| crystal | case | functional | remark | result |
|---|---|---|---|---|
| silicon (100)-(2×1) surface in which every dimer carries one NH2 group and one hydrogen atom (NH2 always on the same side of the row) | reaction Si-H* + Hf(NEtMe)4 → Si-Hf(NEtMe)3* + HNEtMe (Hf(NEtMe)4 = tetrakis(ethylmethylamido)hafnium), 1.18 nm² cell | ωB97M-V//r2SCAN+rVV10 | not checked against measurements | ΔE_r for forming the adsorbed products from the non-interacting reactants -0.45 eV; reaction energy from the separated reactants to the separated products 0.02 eV; E(separated products) − E(separated reactants), with the surface annealed -0.46 eV; desorption energy of the gaseous by-product 0.48 eV |
| amorphous MoO3 with 4.1 × 10¹⁴ OH/cm² (model of Mo native oxide) | reaction [C2H5O]* + MoO2Cl2 → Cl* + [C2H5O]MoO2Cl at a full inhibitor layer of ethanol (bound by EtOH + OH* → C2H5O* + H2O; 3.4 per nm²), less one molecule per cell,, 1.46 nm² cell | HSE06-D3(BJ)//r2SCAN+rVV10 | not checked against measurements; one patch of a glass that a learned potential made | reaction energy from the separated reactants to the separated products 0.19 eV |
| a-HfO2 slab with 6.7 surface OH per nm² | reaction O-H* + HfCl4 → O-HfCl3* + HCl at a full inhibitor layer of butyl(dimethylamino)dimethylsilane (bound by SiMe2(nBu)(NMe2) + H* → SiC6H15* + C2H7N; 2.5 per nm²), 1.19 nm² cell | HSE06-D3(BJ)//r2SCAN+rVV10 | not checked against measurements; one patch of a glass that a learned potential made; other bonds change too | ΔE_r for forming the adsorbed products from the non-interacting reactants 0.10 eV |
| amorphous Al2O3 with 7.2 F per nm² | reaction F* + Hf(MeCp)2Me(OMe) → Me* + Hf(MeCp)2F(OMe) (Hf(MeCp)2Me(OMe) = methoxo(methyl)bis(methylcyclopentadienyl)hafnium), 2.22 nm² cell | ωB97M-V//r2SCAN+rVV10 | not checked against measurements; one patch of a glass that a learned potential made; the slab has a lower form | ΔE_r for forming the adsorbed products from the non-interacting reactants -1.30 eV |
| bare W(110) | reaction SiH2I2 → SiH2I* + I* at a full inhibitor layer of aniline (bound by aniline → C6H6N* + ½ H2; 2.7 per nm²), less one molecule per cell,, 1.48 nm² cell | r2SCAN+rVV10 | not checked against measurements; its electronic state is in doubt | ΔE_r for forming the adsorbed products from the non-interacting reactants -4.64 eV |
| bare TiN(100) | reaction MoCl5 → MoCl4* + Cl* at a full inhibitor layer of octylphosphonic acid (bound by OctPO3H2 → PC8H18O3* + ½ H2; 5.0 per nm²), 1.78 nm² cell | optB88-vdW//r2SCAN+rVV10 | not checked against measurements; a product has no bond to the surface, and might desorb | ΔE_r for forming the adsorbed products from the non-interacting reactants -1.73 eV |
| amorphous SiO2 with 4.1 OH per nm² | reaction RuCpEt(CO)2 → Ru(C5H5)Et(CO)* + CO (RuCpEt(CO)2 = dicarbonyl(cyclopentadienyl)(ethyl)ruthenium) at a full inhibitor layer of bis(dimethylamino)dimethylsilane (bound by SiMe2(NMe2)2 + H* → SiC4H12N* + C2H7N; 2.1 per nm²), less one molecule per cell,, 1.45 nm² cell | optB88-vdW//r2SCAN+rVV10 | not checked against measurements; a product has no bond to the surface, and might desorb; one patch of a glass that a learned potential made; the reference layer relaxed to a lower form; the slab has a lower form | ΔE_r for forming the adsorbed products from the non-interacting reactants 1.13 eV; reaction energy from the separated reactants to the separated products 1.65 eV |
| (110) face of molybdenum with a half monolayer of atomic oxygen adsorbed in threefold hollow positions (2×1 periodicity) | reaction RuCp2 → C10H9Ru* + H* (by C-H scission, on the surface's metal atoms; RuCp2 = bis(cyclopentadienyl)ruthenium), 1.12 nm² cell | RPBE//r2SCAN+rVV10 | not checked against measurements | ΔE_r for forming the adsorbed products from the non-interacting reactants 1.01 eV |